Task: estimate the hybrid DFT (HSE06) result for a Si•(Si₂Ge) dangling bond near the SiO2/Si0.75Ge0.25(110) interface with the Si0.75Ge0.25 held to the Si in-plane lattice (0.8 Å into the Si0.75Ge0.25 from interface 2, total charge 0, reaction: Si• + HF → Si-F + H) (remark: one path at one site in one model; the released atom ends up bonded, not free; not checked against measurements).
Answer: ΔEIS vs. DB⁰ + HF(g) 0.11 eV, relative energy of the transition state (zero: separated neutral dangling bond and HF gas molecule) 1.51 eV and formation energy of the final state from the neutral dangling bond and gas-phase HF 0.27 eV

Q: What does hybrid DFT (HSE06) give for a Si dangling-bond defect with one Si-O and two Si-Si back bonds near the interface between the HfO2/SiO2 gate dielectric and Si(001) (model 2) (0.5 Å into the Si from interface 1, the upper (001) face of Si against SiO2, total charge 0, reaction: Si• + HF → Si-F + H) (remark: one path at one site in one model; the released atom ends up bonded, not free; an end point may not be fully relaxed; the reactants have a lower arrangement; not checked against measurements)?
A: The ΔEIS vs. DB⁰ + HF(g) is -0.19 eV.